First-principles data

Tl3BiPa2O9 in P-3m1 | r2SCAN | volume: 16.1 Å³ per atom
Hf-Nb-Co compound HfNb3Co8 in No. 160 | r2SCAN | volume: 13.2 Å³ per atom
YbNpP2O8 in No. 5 | r2SCAN | volume: 12.4 Å³ per atom
Rh6SiB2 in No. 71 | r2SCAN | volume: 11.8 Å³ per atom